Calculated properties

| Formula | Space group | System | Method | Remark | Defect formation energy [eV] |
|---|---|---|---|---|---|
| AlPdPt2 | P4/mbm | neutral v(Pd), relative to the pure elements, supercell of 32 atoms | PBEsol | - | 1.59 |
| K3TeH | Pm-3m | neutral H(i), relative to the pure elements, supercell of 40 atoms | r²SCAN+D3(BJ)-ATM | doubtful | 1.82 |
| InGaS2 | I4/mcm | neutral Ga vacancy, 32-atom cell, from the pure elements | PBEsol | - | 3.32 |
| AgMgBa | I4/mmm | neutral v(Ag), relative to the pure elements, supercell of 30 atoms | r²SCAN+SOC | doubtful: it includes the strain energy of another functional's geometry | 0.90 |
| Cd3Hg2Te5 | Cm | neutral Cd-on-Hg antisite, 30-atom cell, from the pure elements | r2SCAN | - | -0.74 |
| GaIn3Sc2N6 | C2/m | neutral v(In) (site 2 of 2), relative to the pure elements, supercell of 36 atoms | HSE06 | doubtful: it includes the strain energy of another functional's geometry | 5.02 |
| CsCl2 | I4/mmm | neutral Ar(i), supercell size: 30 atoms, chemical potential limit: Cl-rich | r2SCAN | - | 0.16 |
| AlZnMg6 | P-6m2 | neutral v(Al), relative to the pure elements, supercell of 48 atoms | LDA | - | 0.64 |
| Ta5NbC6 | P-3m1 | neutral Ta-on-Nb antisite, 48-atom cell, from the pure elements | BEEF-vdW | doubtful: it includes the strain energy of another functional's geometry | -0.07 |
| NbMnRh6 | P4/mmm | neutral Mn vacancy, 32-atom cell, from the pure elements | PBEsol | - | 2.48 |
| GaNi2Y | P63/mmc | neutral C(i), relative to the pure elements, supercell of 32 atoms | WC | doubtful: it includes the strain energy of another functional's geometry | 0.64 |
| TiZr3N4 | Cmmm | neutral v(Ti), relative to the pure elements, supercell of 32 atoms | OFR2 | doubtful: it includes the strain energy of another functional's geometry | 2.72 |
| V3O7 | Pmmn | neutral O vacancy (site 2 of 3), 40-atom cell, V-rich | rVV10 | - | -0.60 |
| NaAgIn2Te4 | I-4 | neutral Ag-on-In antisite (site 2 of 2), 32-atom cell, from the pure elements | PBEsol | doubtful | 1.82 |
| Y6Au5Sn | Cmmm | neutral Y interstitial, 36-atom cell, from the pure elements | optPBE-vdW | doubtful: it includes the strain energy of another functional's geometry | 3.21 |
| Al4Ca5 | C2/m | neutral v(Ca) (7-fold site), supercell size: 36 atoms, chemical potential limit: Al-rich | HSE06 | doubtful: it includes the strain energy of another functional's geometry | 2.19 |
| VW4Si10 | Fmmm | neutral Si vacancy (next to 5 Si, 1 V and 4 W), 45-atom cell, from the pure elements | PBEsol | - | 3.03 |
| PtFe7 | Im-3m | neutral v(Fe) (next to 6 Fe and 2 Pt), supercell size: 32 atoms, chemical potential limit: Pt-rich | r2SCAN | - | 1.86 |
| VBr2 | P-3m1 | neutral Br interstitial, 27-atom cell, V-rich | HSE06+D3(BJ) | not the ground state; doubtful: it includes the strain energy of another functional's geometry | 4.66 |
| La5Ru3Al2 | I213 | neutral Al interstitial, 40-atom cell, from the pure elements | TM | doubtful: it includes the strain energy of another functional's geometry | 1.52 |
| LaCoSb2 | P4/nmm | neutral Sb vacancy (8-fold site), 32-atom cell, from the pure elements | PBEsol | - | 1.29 |
| GaPt6Ti | P4/mmm | neutral v(Pt) (next to 8 Pt and 4 Ti), relative to the pure elements, supercell of 32 atoms | PET-MAD-S 1.6 (machine-learned potential) | - | 1.88 |
| GaPt9Hf2 | P4/mmm | neutral v(Hf), relative to the pure elements, supercell of 24 atoms | optB88-vdW | doubtful: it includes the strain energy of another functional's geometry | 5.23 |
| Sn5Mg3O8 | Pm | neutral v(Sn) (site 5 of 5), relative to the pure elements, supercell of 32 atoms | optB86b-vdW | doubtful: it includes the strain energy of another functional's geometry | 2.17 |